First-principles data

| Crystal | System | Theory | Remark | Result |
|---|---|---|---|---|
| H-terminated Si(100)-(2×1), one H per dimer atom | etch step (*O)(*Si)(*SiH)SiF + HF(g) → (*O)(*SiH)SiF2 + *SiH (HF breaking the Si-Si back bond; O inserted in one of its back bonds), 1.18 nm² slab cell | r2SCAN+rVV10 | - | ZPE correction to the activation energy from the adsorbed state -0.11 eV; difference in zero-point vibrational energy between the transition state and the separated reactants -0.03 eV; ZPE contribution to the adsorption energy of the unreacted adsorbed state 0.07 eV; difference in zero-point vibrational energy between the product and the separated reactants 0.04 eV |
| hydroxylated α-cristobalite SiO₂(101) with 4.9 single silanols per nm² | reaction O-HfCl2(OH)* + H2O → O-HfCl(OH)2* + HCl (co-reactant's ligand exchange; following O-H* + HfCl4 → O-HfCl3* + HCl and then O-HfCl3* + H2O → O-HfCl2(OH)* + HCl; the grafted Hf is bonded to one O and one OH of the surface), in-plane supercell area 1.63 nm² | r2SCAN+rVV10 | - | ZPE correction to the activation barrier, relative to the adsorbed state -0.16 eV; change in the transition-state energy on including ZPE, versus separated reactants -0.07 eV; change in the pre-reaction adsorption energy on including ZPE 0.10 eV; ZPE contribution to the overall reaction energy, with reactants and products both at infinite separation -0.09 eV |
| clean Ge(001)-(2×1) under −3.0% biaxial strain | reaction AsH3(g) → AsH2* + H* (dissociative adsorption) at the two atoms of one dimer (bare Ge and bare Ge), in-plane supercell area 2.41 nm² | r2SCAN+rVV10 | - | ZPE correction to the activation barrier, relative to the adsorbed state -0.09 eV; change in the transition-state energy on including ZPE, versus separated reactants -0.03 eV; change in the pre-reaction adsorption energy on including ZPE 0.06 eV; zero-point vibrational contribution to the energy of reaction, with the separated reactants as the zero of energy and the product as the final state 0.04 eV |
| hydrogen-passivated Si₀.₅Ge₀.₅(100)-2×1 surface with a single H bonded to every dimer atom | etch step (*Si)Ge(OH)3 + H2O(g) → *SiH + Ge(OH)4(g) (H2O breaking the last Ge-Si back bond; once the site has reacted with 2 H2O), scission of the 2.39 Å bond at the Ge with starting bonds Ge-O 1.78, 1.79, 1.80 Å and Ge-Si 2.39 Å, in-plane cell area 1.22 nm² | r2SCAN+rVV10 | one random arrangement of the alloy; the saddle covers only part of the step | zero-point energy correction to the barrier relative to the adsorbed reactant -0.04 eV; transition-state ZPVE relative to that of the separated reactants 0.05 eV |
| AlN(10-10), with one NH2 on each top Al and one H on each top N | reaction N-H* + SiH(NMe2)3 → N-SiH(NMe2)2* + HNMe2 (first ligand exchange), 0.93 nm² cell | r2SCAN+rVV10 | other bonds change too | ZPE correction to the activation barrier, relative to the adsorbed state -0.09 eV; change in the transition-state energy on including ZPE, versus separated reactants -0.08 eV; ZPE contribution to the overall reaction energy, with reactants and products both at infinite separation 0.04 eV |
| I-covered Cu(111) (1.1 I atoms per nm² on the terrace) | etch step *CuI + *I → CuI2(g) (the Cu is an adatom, and takes I from the terrace), 0.88 nm² slab cell | r2SCAN+rVV10 | - | ΔZPE‡ -0.01 eV |